crystal & space group & case & theory & result \\
\hline
PdNiSi₂ & P2₁/m & -1% biaxial strain in the (001) plane & DFT (PBEsol) & longest center-to-vertex distance in the Pd coordination polyhedron 2.846 Å; strain along the (001) plane normal 1.242 % \\
PtPdSi2 & Pmn21 & - & DFT (r2SCAN) & longest center-to-vertex distance in the Pd coordination polyhedron 2.926 Å \\
IrPd3Si4 & Pm & +1.5% uniaxial strain along [001] & DFT (PBE) & longest center-to-vertex distance in the Pd coordination polyhedron 2.978 Å; average lateral strain -0.575 % \\
PdNiGeSi & Pmn2₁ & - & DFT (PBE) & longest center-to-vertex distance in the Pd coordination polyhedron 2.958 Å \\